Calculated properties

At the LAK on r2SCAN geometries level, an In atom (neighbours O at 2.07, 2.10, 2.14 and 2.14 Å; nearest metal In at 3.15 Å; 4.55 Å from the defect) at an O vacancy (charge +1; the missing O was bonded to 2 Ga and 1 Zn; nearest metals Zn at 1.8 Å, Ga at 1.8 Å, Ga at 2.8 Å, Ga at 3.7 Å and In at 3.9 Å) in low-density a-InGaZnO₄ (ρ = 5.24 g/cm³) (remark: not checked against measurements; a learned potential made the glass; the isotropic part lacks core polarization; this form is never the stable one in HSE06) shows an isotropic hyperfine parameter a for In-115 of 124 MHz, a principal hyperfine parameter Aii of ¹¹⁵In (smallest in magnitude) of 122 MHz, an A_mid(¹¹⁵In) (hyperfine principal value of intermediate magnitude) of 122 MHz and a ¹¹⁵In hyperfine coupling tensor principal component (largest in magnitude) of 129 MHz.